Computed values

Task: estimate the LAK + Landauer transport result for the Σ99 (557)[1-10] symmetric tilt grain boundary in fcc Ir (remark: the same calculation in r2SCAN missed its lab check; a lower structure may exist).
Answer: resistance-area product 0.596 fΩ m², mean electron reflection probability 52.9 % and G/A (Landauer) 0.8885 ×10¹⁵ S/m²